Calculated properties

Task: estimate the HSE06 result for Os on Hf's site in monoclinic HfO2 (P21/c) (charge 0, spin 1, about C1 symmetry, nucleus: Os with 6 O at 1.94 to 2.17 Å, part of the defect and with the most spin) (remark: transition-metal guests' couplings missed their lab check; much of the isotropic part may be the PAW potential's error; the PAW potential made test molecules' isotropic parts too large; the orbital term is left out, and may be large; the isotropic part lacks core polarization; in a test radical the isotropic part was over 25% off the all-electron value).
Answer: principal ¹⁸⁹Os hyperfine value (smallest in size) -218 MHz, principal ¹⁸⁹Os hyperfine value (middle in size) -295 MHz and principal ¹⁸⁹Os hyperfine value (largest in size) -387 MHz

Q: What does HSE06 give for osmium substituting for zirconium in baddeleyite (ZrO2) (charge +3, spin 1/2, about C1 symmetry, nucleus: Os with 7 O at 1.82 to 2.20 Å, part of the defect and with the most spin) (remark: transition-metal guests' couplings missed their lab check; much of the isotropic part may be the PAW potential's error; the PAW potential made test molecules' isotropic parts too large; the orbital term is left out, and may be large; the isotropic part lacks core polarization; in a test radical the isotropic part was over 25% off the all-electron value)?
A: The principal ¹⁸⁹Os hyperfine value (smallest in size) is -134 MHz, the principal ¹⁸⁹Os hyperfine value (middle in size) is -344 MHz and the principal ¹⁸⁹Os hyperfine value (largest in size) is -402 MHz.